First-principles data

Crystal, Space group, Case, Method, Result
monoclinic ordered PbSn₂S₁.₅Se₁.₅, "P2/m, No. 10", +1.6% biaxial strain in the (001) plane, GGA-PBE, energy relative to the unstrained structure 3.329 meV atom⁻¹; average in-plane stress (tensile positive) 1.220 GPa
trigonal HfMoN₂ (hafnium molybdenum nitride), "P3m1, No. 156", "-2.4% biaxial strain in the (0001) plane, other dimensions held", MACE-MPA-0 (machine-learned potential), energy relative to the unstrained structure 25.43 meV atom⁻¹; average in-plane stress (tensile positive) -16.72 GPa
Hf2Ti3N5, R-3m, +1% biaxial strain in the (0001) plane, CHGNet 0.3.0 (machine-learned potential), energy relative to the unstrained structure 1.530 meV atom⁻¹; average in-plane stress (tensile positive) 2.385 GPa
ScBiFe2O6, R3, "+4.5% biaxial strain in the (0001) plane, other dimensions held", PET-OMat-S (machine-learned potential), energy relative to the unstrained structure 53.08 meV atom⁻¹; average in-plane stress (tensile positive) 13.89 GPa
NaInO2, R-3m, +2% uniaxial strain along [11-20], GGA-PBEsol, energy relative to the unstrained structure 2.681 meV atom⁻¹; axial stress under uniaxial loading (tensile positive) 3.582 GPa
Pb2NiWO6, Fm-3m, +1% uniaxial strain along [001], MACE-MPA-0 (machine-learned potential), energy relative to the unstrained structure 0.620 meV atom⁻¹; axial stress under uniaxial loading (tensile positive) 1.505 GPa
tetragonal ordered Sr₀.₅Ca₀.₅TiO₃, "I4̄2m, No. 121", -1.6% biaxial strain in the (001) plane, rigid-ion Morse (force field), energy relative to the unstrained structure 4.952 meV atom⁻¹; average in-plane stress (tensile positive) -4.286 GPa
hexagonal Nb₅N₆ (niobium nitride), "P6₃/mcm, No. 193", "+2% biaxial strain in the (11-20) plane, other dimensions held", PET-MAD-S 1.6 (machine-learned potential), energy relative to the unstrained structure 16.02 meV atom⁻¹; average in-plane stress (tensile positive) 11.12 GPa